{"formula": "K3B2Nb3O12", "sg": "P31m", "case": "Ba incorporated on the K sublattice (BaK), 1 in 6", "xc": "DFT-PBEsol", "remark": "doubtful: two programs disagree under PBEsol", "energy of substitution [eV]": -2.0}
{"formula": "HfZrFe4", "sg": "P-6m2", "case": "neutral Hf vacancy, 36-atom cell", "xc": "DFT-PBEsol", "DOS near E_F (about ±0.4 eV) [states/eV per atom]": 1.032, "electron spin polarization in an energy window around E_F [%]": -5.62, "total magnetization of the cell [μ_B]": 31.98, "largest local spin magnetic moment μ_spin [μ_B]": 1.694}
{"formula": "t-ZrO2", "case": "(100)-oriented surface, 7.2 Å film", "xc": "DFT-PBE", "IP [eV]": 5.8}
{"formula": "tetragonal YBa2Cu3O6", "sg": "P4/mmm", "case": "C substituting for O (6-fold site), 8.33% C", "xc": "DFT-PBE", "DOS near E_F (about ±0.4 eV) [states/eV per atom]": 0.175}
{"formula": "CaZnBiF", "sg": "P4/nmm", "case": "(100) surface, 8.4 Å film", "xc": "PBEsol+D3(BJ)", "IP [eV]": 2.8}
{"formula": "α-Ta2C", "case": "(10-10)-oriented surface, 13.4 Å film", "xc": "DFT-r2SCAN", "DOS near E_F (about ±0.2 eV) [states/eV per atom]": 0.559}
{"formula": "Ag", "sg": "Fm-3m", "xc": "DFT-PBEsol", "lattice constant a [angstrom]": 4.054, "crystal density [g cm⁻³]": 10.75, "mean nearest-neighbour (NN) spacing [angstrom]": 2.867, "average distance from Ag to its 12 nearest neighbors [angstrom]": 2.867, "observed": "a = 4.09 Å (fcc), density 10.5 g/cm³ (cubic close-packed)"}
{"formula": "ZrHfC2", "sg": "Pmmn", "case": "(010)-oriented surface, 7.0 Å film", "xc": "DFT-PBE", "remark": "doubtful: it includes the strain energy of another functional's geometry", "E_surf [J/m2]": 1.7}
{"formula": "ZrHfN2", "sg": "P-6m2", "case": "C incorporated on the N sublattice (CN), 1 in 18", "xc": "SevenNet-0 (machine-learned potential)", "energy of substitution [eV]": 1.6}
{"formula": "ScKRb2H6", "sg": "Fm-3m", "case": "(110)-oriented surface, 6.5 Å film", "xc": "DFT-PBE", "E_surf [J/m2]": 0.2}
{"formula": "Zr4Se3S5", "sg": "P1", "xc": "r²SCAN+D3(BJ)", "electron band mass [m₀]": 0.75}
{"formula": "Ga2TaScSi2", "sg": "C2", "case": "(100)-oriented surface, 8.9 Å film", "xc": "DFT-PBE", "mean nearest-neighbour (NN) spacing [angstrom]": 2.568, "slab thickness d between the centres of the outermost atoms [angstrom]": 7.796, "closest atom–atom distance [angstrom]": 2.427}
{"formula": "Al3GaInAs5", "sg": "Imm2", "case": "(100)-oriented surface, 8.1 Å film", "xc": "DFT-PBEsol", "EA [eV]": 4.2}
{"formula": "B2NP", "sg": "R3m", "case": "(11-20)-oriented surface, 10.2 Å film", "xc": "DFT-HSE06", "remark": "doubtful: the step to a band edge, which was taken from another method's bands, may not hold here", "IP [eV]": 5.2}
{"formula": "Cu5Mg3", "sg": "C222", "case": "neutral Cu vacancy (VCu) (site 2 of 4), 32-atom cell, Mg-rich", "xc": "revPBE+D3(BJ)", "remark": "doubtful: it includes the strain energy of another functional's geometry", "energy of formation [eV]": 1.2}
{"formula": "wurtzite InP", "case": "(10-10)-oriented surface, 3.6 Å film", "xc": "DFT (LDA)", "E_surf [J/m2]": 0.6, "observed": "InP (F-43m): surface energy 0.86 J/m² ((110) face, fracture surface energy)"}
{"formula": "BP", "sg": "I-4m2", "case": "neutral P vacancy (VP), under +1.6% of biaxial strain in the (001) plane, 32-atom cell", "xc": "DFT-r2SCAN", "total magnetization of the cell [μ_B]": 1, "largest local spin magnetic moment μ_spin [μ_B]": 0.098}
{"formula": "α-Co", "sg": "P6_3/mmc", "case": "(0001)-oriented surface, 9.9 Å film", "xc": "DFT-PBE", "net spin moment [μ_B/atom]": 1.7}
{"formula": "AlInSbP", "sg": "Cm", "xc": "DFT (LDA)", "average distance from Sb to its 4 nearest neighbors [angstrom]": 2.699, "average distance from P to its 4 nearest neighbors [angstrom]": 2.470}
{"formula": "t-HfO2", "case": "(100)-oriented surface, 3.6 Å film", "xc": "DFT-PBEsol", "mean nearest-neighbour (NN) spacing [angstrom]": 1.988, "slab thickness d between the centres of the outermost atoms [angstrom]": 1.896, "closest atom–atom distance [angstrom]": 1.988}
{"formula": "galena (PbS)", "sg": "Fm-3m", "case": "(001) surface, 11.9 Å film", "xc": "DFT-PBE", "EA [eV]": 3.0, "observed": "PbS (Fm-3m): electron affinity 4.6 eV (300 K)"}
{"formula": "FeSb2", "case": "(010) film, about 13 Å thick, with Sn for the outermost Sb", "xc": "DFT (LDA)", "DOS near E_F (about ±0.2 eV) [states/eV per atom]": 0.676, "electron spin polarization in an energy window around E_F [%]": 3.19, "largest local spin magnetic moment μ_spin [μ_B]": 1.390}
{"formula": "GaIn2Cu3S3Se3", "sg": "P31m", "xc": "DFT-r2SCAN", "DOS near E_F (about ±0.4 eV) [states/eV per atom]": 0.182}
{"formula": "BaSi2", "case": "(11-20)-oriented film, about 10 Å thick", "xc": "DFT-PBE", "DOS near E_F (about ±0.2 eV) [states/eV per atom]": 0.315}
{"formula": "RuIrO4", "sg": "Cmmm", "case": "Sb substituting for Ir, 1 in 4", "xc": "DFT (LDA)", "remark": "doubtful: it includes the strain energy of another functional's geometry", "energy of substitution [eV]": 0.0}
{"formula": "WMoTe4", "sg": "P-6m2", "case": "neutral Mo vacancy, under -1.5% of biaxial strain in the (0001) plane, 24-atom cell, from the pure elements", "xc": "PET-OMAD-S (machine-learned potential)", "remark": "doubtful: it includes the strain energy of another functional's geometry", "energy of formation [eV]": 2.7}
{"formula": "HfGe2TiO8", "sg": "Pmm2", "case": "Cl incorporated on the O sublattice (ClO) (site 4 of 8), 6.25% Cl", "xc": "PBE+D3(BJ)", "lattice constant a [angstrom]": 3.152, "lattice constant b [angstrom]": 3.836, "c-axis lattice parameter [angstrom]": 11.16, "average of the 4 shortest interatomic distances from the doping site [angstrom]": 2.494, "ΔV_atom/V_atom [%]": 0.573}
{"formula": "Cd6Hg2MgZnSe10", "sg": "P1", "xc": "PET-OMat-S (machine-learned potential)", "alloy formation enthalpy from the Cm parent compounds Cd3HgZnSe5 and Cd3HgMgSe5 [meV/atom]": 0.040}
{"formula": "NiH", "case": "(001)-oriented film, about 11 Å thick, with Li for the outermost Ni", "xc": "DFT-PBEsol", "thickness d from the bottommost to the topmost atom [angstrom]": 9.213, "separation between a replacement atom and the closest atom in the rest of the thin film [angstrom]": 1.843}
{"formula": "LaH3", "sg": "Fm-3m", "case": "(110)-oriented surface, 9.8 Å film", "xc": "DFT (LDA)", "EA [eV]": 2.1}
{"formula": "chalcopyrite LiInTe2", "sg": "I-42d", "case": "Ga substituting for In, 1 in 8", "xc": "DFT-r2SCAN", "calculated largest eigenvalue gap in the neighborhood of the Fermi level [eV]": 1.949, "calculated E_gap (HOMO-LUMO) [eV]": 1.949, "observed": "undoped LiInTe2 (chalcopyrite, I-42d): band gap 1.46 eV"}
{"formula": "β-GaLiO2", "case": "(010)-oriented surface, 9.6 Å film", "xc": "DFT-r2SCAN", "IP [eV]": 6.7}